iron cobalt silicide (Fe₂Co₃Si₃) [#38]; GGA-PBEsol; D(E) averaged from about 0.4 eV below to about 0.4 eV above EF: 0.886 states/eV per atom; spin polarization ratio near the Fermi energy: -25.05 %; maximum local spin moment: 1.362 μ_B; magneto-crystalline anisotropy energy per atom (positive values indicate an easy axis): 0.009 meV/atom; magnetocrystalline anisotropy energy density (positive for an easy axis): 0.137 MJ/m³; element-resolved orbital moment for the most magnetic element: 0.025 μ_B
magnesium cadmium zinc oxide (MgCd₃Zn₂O₆) [#6]; r²SCAN; theoretical largest Eg near the Fermi energy: 0.640 eV; theoretical electronic gap between occupied and empty levels: 0.640 eV
CsBiO2 [C2/c], neutral Cu interstitial, 32-atom cell; r2SCAN+D3(BJ)-ATM; total magnetic moment per cell: 1 μ_B; maximum local spin moment: 0.181 μ_B
intermetallic Co₃Ag [#59]; r²SCAN; atomic volume: 12.6 A^3/atom
intermetallic AuCuSnBi(112̄0) surface [#156], d_slab = 8.7 Å; GGA-PBEsol; work function φ: 4.44 eV
InSb₃S₂Te₄ [#1], nanosheet, layer count 2; r2SCAN+D3(BJ); electron band mass: 0.34 mₑ
Sc2TiO5 [Cmc21], Ca substituting for Sc (site 1 of 2), 1 in 12; r2SCAN+rVV10; substitutional energy: 4.52 eV
barium tantalum tin oxide (Ba₃TaSn₂O₉) [#123], neutral V_Ba (site 1 of 2), supercell of 30 atoms; r²SCAN; D(E) averaged from about 0.4 eV below to about 0.4 eV above EF: 0.000 states/eV per atom
Cd₂ZnBeSeTe₃ [#8]; PET-OMAD-S (machine-learned potential); polycrystalline transverse sound velocity: 1.840 km s⁻¹; Debye temperature (elastic): 202.4 K
orthorhombic copper metagermanate [#51], Sb_Ge, x_Sb = 12.5%; rVV10 (remark: not the ground state); total magnetic moment per cell: 7.07 μ_B; maximum local spin moment: 0.621 μ_B
ZrTiSn2S8 [P2/m], Br substituting for S (next to 2 Sn and 1 Ti), 1 in 16; r²SCAN (remark: doubtful: it includes the strain energy of another functional's geometry); substitutional energy: -0.71 eV
intermetallic ZrPt₃Al₂ [#194], Si_Al, sublattice concentration 1/12; GGA-PBEsol; substitutional energy: 0.67 eV
AuSnBi [F-43m], (110) surface, 4.8 Å film; vdW-DF-C09; work function φ: 4.13 eV
HfTlS₂F [#11]; SevenNet-0 (machine-learned potential); atomic volume: 24.8 A^3/atom
La3Te4 [I-43d], Se substituting for Te, 1 in 16; r²SCAN; D(E) averaged from about 0.4 eV below to about 0.4 eV above EF: 0.797 states/eV per atom
HfNbCN [P3m1], neutral Hf vacancy (next to 6 N), 32-atom cell, from the pure elements; GGA-PBEsol; formation energy: 4.03 eV
intermetallic Ti₂Pt(100) surface [#139], d_slab = 7.8 Å; r²SCAN; D(E) averaged from about 0.2 eV below to about 0.2 eV above EF: 1.025 states/eV per atom
scandium indium aluminum nitride (Sc₄In₃AlN₈) [#6], neutral V_N (next to 1 Al and 5 Sc), pure-element reservoirs, 32-atom supercell; GGA-PBEsol; formation energy: 4.00 eV
yttrium aluminum nitride (YAlN₂) [#123]; HSE; electron band mass: 0.15 mₑ
MgZrPd2 [P4/mmm]; GGA-PBEsol; D(E) averaged from about 0.2 eV below to about 0.2 eV above EF: 0.774 states/eV per atom; ⟨vF⟩: 4.382 10⁵ m/s; elastic constant C11: 82.73 GPa; elastic constant C12: 94.66 GPa; elastic constant C13: 107.0 GPa; elastic constant C33: 145.2 GPa
intermetallic Y₃HfNi₈ [#160], neutral V_Y (next to 12 Ni and 4 Y), supercell of 36 atoms; BEEF-vdW; D(E) averaged from about 0.4 eV below to about 0.4 eV above EF: 0.785 states/eV per atom
intermetallic TiNiCu₂, slab model of the (001) surface, ~10 Å thick ({001} of the parent tetragonal lattice), outermost Cu replaced by Ag; GGA-PBEsol; D(E) averaged from about 0.2 eV below to about 0.2 eV above EF: 0.637 states/eV per atom
intermetallic SrAuZn₃(100) surface [#107], d_slab = 8.5 Å; vdW-DF3-opt1 (remark: doubtful: it includes the strain energy of another functional's geometry); surface energy σ: 0.95 J/m²
WSSe [#62], nanosheet, 1-layer; r2SCAN+D3(BJ); heat of formation: -0.72 eV/atom